{"compound": "a-GaZnO (Ga:Zn = 5:1)", "system": "O atom (bonded to 2 Ga and 1 Zn; 3.33 Å from the defect) at an O vacancy (charge +2; the missing O was bonded to 3 Ga and 1 Zn; nearest metals Zn at 2.3 Å, Ga at 2.4 Å, Ga at 2.5 Å, Ga at 2.6 Å and Ga at 3.2 Å)", "method": "LAK on r²SCAN geometries", "remark": "such values missed their lab check; a learned potential made the glass; includes a lasting rearrangement of the glass", "¹⁷O QCC (C_Q) [MHz]": 5.00}
{"compound": "amorphous In-Ga oxide (In:Ga = 2:1)", "system": "O atom (bonded to 2 In and 2 Ga; 3.44 Å from the defect) at an O vacancy (charge 0; the missing O was bonded to 2 In and 2 Ga; nearest metals In at 1.7 Å, Ga at 1.7 Å, In at 2.1 Å, Ga at 2.9 Å and Ga at 3.6 Å)", "method": "HSE06 on r²SCAN geometries", "remark": "such values missed their lab check; a learned potential made the glass; includes a lasting rearrangement of the glass", "¹⁷O QCC (C_Q) [MHz]": -3.56}
{"compound": "a-GaZnO (Ga:Zn = 1:1)", "system": "O atom (bonded to 1 Ga and 2 Zn; 3.87 Å from the defect) at an O vacancy holding two H (charge +2; as one H on metal and a hydroxyl; the missing O was bonded to 1 Ga and 2 Zn; nearest metals Ga at 1.7 Å, Zn at 2.1 Å, Zn at 2.1 Å, Zn at 2.9 Å and Zn at 3.8 Å)", "method": "r2SCAN", "remark": "such values missed their lab check; a learned potential made the glass", "¹⁷O QCC (C_Q) [MHz]": 5.19, "η (EFG)": 0.34}
{"compound": "a-InGaO (In:Ga = 1:5)", "system": "O atom (bonded to 3 Ga; 3.39 Å from the defect) at an O vacancy (charge 0; the missing O was bonded to 4 Ga; nearest metals Ga at 1.9 Å, Ga at 1.9 Å, Ga at 2.4 Å, Ga at 2.8 Å and Ga at 3.1 Å)", "method": "r2SCAN", "remark": "such values missed their lab check; a learned potential made the glass; includes a lasting rearrangement of the glass", "¹⁷O QCC (C_Q) [MHz]": 3.26, "η (EFG)": 0.49}
{"compound": "a-GaZnO (Ga:Zn = 1:2)", "system": "O atom (bonded to 1 Ga and 3 Zn; 4.00 Å from the defect) at interstitial H (charge +1; as a hydroxyl; nearest metals Zn at 2.3 Å, Zn at 2.4 Å, Ga at 2.5 Å, Zn at 2.5 Å and Zn at 2.5 Å)", "method": "LAK on r²SCAN geometries", "remark": "such values missed their lab check; a learned potential made the glass", "¹⁷O QCC (C_Q) [MHz]": -3.30}
{"compound": "a-GaZnO (Ga:Zn = 2:1)", "system": "O atom (bonded to 2 Ga and 2 Zn at 1.87 to 2.23 Å), undefected host, quenched structure no. 7", "method": "LAK on r²SCAN geometries", "remark": "such values missed their lab check; a learned potential made the glass", "¹⁷O QCC (C_Q) [MHz]": -3.56}
{"compound": "amorphous phase of In-Ga-Zn-O with 2:1:3 cation stoichiometry", "system": "O atom (bonded to 1 In, 1 Ga and 1 Zn; 3.98 Å from the defect) at an O vacancy holding one H (charge -1; as H on metal; the missing O was bonded to 1 In and 2 Zn; nearest metals Zn at 1.2 Å, In at 1.8 Å, Zn at 2.0 Å, Zn at 3.2 Å and Zn at 3.3 Å)", "method": "HSE06 on r²SCAN geometries", "remark": "such values missed their lab check; a learned potential made the glass; it may ionize in a larger cell; metals trap two of the electrons, and in HSE06 such forms are almost never as stable as charge +1", "¹⁷O QCC (C_Q) [MHz]": 5.29}
{"compound": "amorphous phase of In-Ga-Zn-O with 1:4:1 cation stoichiometry", "system": "O atom (bonded to 3 Ga; 2.75 Å from the defect) (the higher in coupling of 2 such) at interstitial H (charge -1; as H on metal; nearest metals Ga at 1.7 Å, Zn at 1.8 Å, Ga at 2.8 Å, Ga at 3.0 Å and Ga at 3.1 Å)", "method": "HSE06 on r²SCAN geometries", "remark": "such values missed their lab check; a learned potential made the glass; usually not the lowest form at this charge", "¹⁷O QCC (C_Q) [MHz]": 4.59}